Simulation summary

CdGa4Sb4S (#160), +0.8% strain applied along the [11-20] axis by HSE06 => theoretical smallest direct gap 0.718 eV, energy relative to the unstrained cell 0.421 meV/atom, uniaxial stress, positive in tension 0.685 GPa